Calculated properties

r²SCAN+rVV10 run on triclinic FrAs2S4 (P-1, no. 2) finished: energy above hull = 23 meV/atom, density = 4.32 g/cm³, formation energy with spin-orbit coupling = -0.497 eV/atom
r²SCAN shifted to the HSE06 gap run on trigonal CsNp(PO4)2 (P-3, no. 147) finished: onset of direct absorption at 1 per μm = 3.12 eV, theoretical onset above band gap = 0.04 eV, onset of direct absorption at 10 per μm = 3.92 eV, direct absorption at 589 nm = 0.00 per μm, efficiency of an ideal solar cell 0.5 μm thick by direct absorption = 1.6 %
r²SCAN+rVV10 run on monoclinic RhPtAu2Bi6 (P2_1/c, no. 14) finished: electrons per atom (filled shells, Rh 4d) = 8.5, band centre from the Fermi level (filled shells, Rh 4d) = -2.35 eV, electrons per atom (filled shells, Pt 5d) = 9.0, band centre from the Fermi level (filled shells, Pt 5d) = -3.51 eV, electrons per atom (filled shells, Au 5d) = 9.6, band centre from the Fermi level (filled shells, Au 5d) = -4.83 eV
r2SCAN run on SrYAgS3 (Cmcm) finished: distance to the next valence band = 0.00 eV
r²SCAN+U run on monoclinic Ca2VWO6 (C2/m, no. 12) finished: energy above hull = 21 meV/atom, density = 5.82 g/cm³
r2SCAN run on monoclinic Y3Ag2Zn2 (C2/m, no. 12) finished: plasma frequency = 3.00 eV, rms Fermi velocity = 3.75 ×10⁵ m/s, resistivity times mean free path = 21.7 ×10⁻¹⁶ Ω m², lowest plasma frequency = 2.20 eV, highest plasma frequency = 3.65 eV, resistivity times mean free path along best axis = 15.3 ×10⁻¹⁶ Ω m²
r2SCAN run on monoclinic Sc4Ni2In5 (P2/m, no. 10) finished: energy of formation = -0.54 eV/atom
r²SCAN+U run on trigonal LiMgMoF6 (P-31c, no. 163) finished: mean spins with what they induce (Mo) = 3 μB
r2SCAN run on cubic Sr2GaOsO6 (Fm-3m, no. 225) finished: net moment = 0.00 μB/atom
r²SCAN+U run on monoclinic In2PuCl6 (P2_1/c, no. 14) finished: theoretical least direct gap = 0.79 eV, theoretical band gap with spin-orbit coupling = 0.85 eV
r²SCAN shifted to the HSE06 gap run on La3BiO3 (C2/m) finished: refractive index at 589 nm (along b) = 2.31, refractive index at 589 nm (at 14° from a) = 3.23, refractive index at 589 nm (at 42° from c) = 4.09
r2SCAN run on cubic Nb3Co3N (Fd-3m, no. 227) finished: theoretical band gap = 0.00 eV